| Crystal | Symmetry | Case | Method | Result |
|---|---|---|---|---|
| Sr3SnAs4 | Pnma | 119Sn Mössbauer spectrum | r²SCAN+rVV10 | isomer shift against CaSnO3 or SnO2 (Sn) 1.77 mm/s; quadrupole splitting (Sn) -0.42 mm/s; field gradient Vzz (Sn) 4.55 ×10²¹ V/m²; field gradient's asymmetry (Sn) 0.82 |
| Ca2FeO6Rh | P-1 | - | r²SCAN+U | elastic constant (C24) 4.4 GPa; elastic constant (C25) 2.7 GPa; elastic constant (C26) -28.9 GPa; elastic constant (C34) -7.7 GPa; elastic constant (C35) -8.5 GPa; elastic constant (C36) 4.6 GPa |